Computed values

With DFT-PBEsol, we obtain for V2BiLuO8 (I-4) a max. Γ phonon freq. (computed cell) of 815.7 1/cm, an alloy formation enthalpy from the I41/a parent compounds BiVO4 and LuVO4 of 7.135 meV/atom and a reciprocal of the direction-averaged inverse hole effective mass of 1.424 m_e.

Calculations on the (110) surface of Pb5S4Se (I4/mmm) (11.8 Å film) with DFT-r2SCAN yield an EA of 3.1 eV.

Calculations on ordered Mg0.5Zn0.5Se (P6_3mc) with AM05 yield a wavenumber of the lowest-lying optical phonon at the Brillouin zone centre (negative if imaginary) of 32.29 1/cm.

Calculations on a sheet of BiSbSe2Te with DFT-PBEsol yield an EA of 4.8 eV.

With DFT-PBE, we obtain for the (0001) surface of GdH3O3 (P63/m) (9.1 Å film) a calculated bandgap of 3.3 eV.

Calculations on a neutral oxygen vacancy (VO) (site 5 of 5) in NbTaK2O6 (Pm) (periodic cell with 30 atoms) with DFT-PBEsol (remark: doubtful) yield a net spin magnetisation per cell of 0.166 μB and a largest single-site spin moment (m_max) of 0.031 μB.

With DFT-PBE, we obtain for a neutral Mo vacancy in HfMoN2 (P-6m2) (36-atom cell) an electronic density of states near the Fermi level (within about 0.4 eV) of 0.474 states/eV per atom.

With DFT-PBE, we obtain for a neutral P-on-W antisite in TaNbWP3 (P3m1) (24-atom cell, from the pure elements) a defect formation enthalpy ΔHf of 3.1 eV.